| crystal | symmetry | method | result |
|---|---|---|---|
| monoclinic Gd2RuO5 | C2/c, #15 | r²SCAN | magnetic moment 0.00 μB per atom |
| orthorhombic NdW2O7 | Cmcm, #63 | r²SCAN | formation energy -2.64 eV per atom |
| Sc6Hf2H15 | Imm2 | the RPA on formation and cohesion (on r2SCAN's orbitals) | formation energy by the RPA -0.62 eV per atom; cohesive energy by the RPA 3.72 eV per atom |
| orthorhombic NiCoIr2O6 | Pmn2_1, #31 | r2SCAN+U | largest atomic moment 2.60 μB; lead of parallel spins over the best other order -78 meV per magnetic atom |
| tetragonal Ba3B2 | I4/mmm, #139 | r²SCAN | formation energy 0.01 eV per atom |
| tetragonal Li6TiSi | P-4m2, #115 | r²SCAN | density 1.26 g/cm³; energy above competing phases 41 meV/atom; cohesive energy 2.53 eV/atom; states at Fermi level 0.45 per eV per atom |
| KBiTe | R-3m | HSE06 with spin-orbit coupling | excess of the least direct gap over the band gap by HSE06 with spin-orbit coupling 0.00 eV; narrowing of HSE06's band gap by spin-orbit coupling -0.56 eV; band gap by HSE06 without spin-orbit coupling 0.00 eV |
| monoclinic SnGe | P2_1/m, #11 | r²SCAN | bulk modulus 53 GPa |